First-principles data

[rev-vdW-DF2] GeSb2Se4 (R3m) (remark: doubtful: the gap is so narrow that the bands may be inverted): mean electron mass = 0.16 m_e
[PBEsol] γ-P3N5 (Imm2): mean electron mass = 0.82 m_e
[PBEsol] GeSn3Si2N8 (Pm): mean electron mass = 0.24 m_e
[PBEsol] In2Ga2P3As (Amm2): mean electron mass = 0.06 m_e